Formula & Symmetry & Case & Method & Remark & Result \\
\hline
LaRu2Ge2 & I4/mmm & at 8 GPa & r2SCAN+rVV10 & - & density of states within about 0.2 eV of the Fermi level 0.415 states/eV per atom \\
NiPt2Fe & P4/mmm & - & PBEsol & - & density of states within about 0.2 eV of the Fermi level 0.866 states/eV per atom; mean Fermi velocity 3.405 10⁵ m/s; spin polarisation near the Fermi level -54.47 %; largest spin moment on one atom 3.107 μB; Drude plasma energy (mean over directions) 6.054 eV; Drude plasma energy (in the basal plane) 6.184 eV \\
WTaS3Se & P3m1 & on the lattice of WReS3Se & LDA & - & density of states within about 0.2 eV of the Fermi level 0.394 states/eV per atom \\
Ag2InSn & P3m1 & -0.8% biaxial strain in the (0001) plane & r²SCAN & doubtful & density of states within about 0.2 eV of the Fermi level 0.347 states/eV per atom \\
CoTi & Pm-3m & (001) biaxial strain, ε = +1.5% & vdW-DF-cx & - & density of states within about 0.2 eV of the Fermi level 1.338 states/eV per atom; mean Fermi velocity 3.115 10⁵ m/s; largest spin moment on one atom 0.000 μB \\
PdPt2TiSi4 & Pm & (001) biaxial strain, ε = -4.5% & PBEsol & - & density of states within about 0.2 eV of the Fermi level 0.573 states/eV per atom \\
NiCoPd2Ge2 & P-6m2 & - & LDA & - & density of states within about 0.2 eV of the Fermi level 0.592 states/eV per atom \\
PbBi5 & P-62m & at 4.5 GPa & r²SCAN & doubtful & density of states within about 0.2 eV of the Fermi level 0.512 states/eV per atom \\